DFT results

## PbSnO₃ (lead metastannate) (space group R3̄), under 10 GPa
PBEsol results
mean electron mass: 0.47 electron masses

## SrCu₂O₂ (strontium copper oxide) (space group I4₁/amd), -1% (100) biaxial strain
r2SCAN results
mean electron mass: 0.33 electron masses

## NOClF₄ (space group I4cm), under 1 GPa
HSE06+D3 results
mean electron mass: 2.37 electron masses

## Na₂Li₂TiS₂O₂ (space group C2/m)
r2SCAN results
mean electron mass: 2.26 electron masses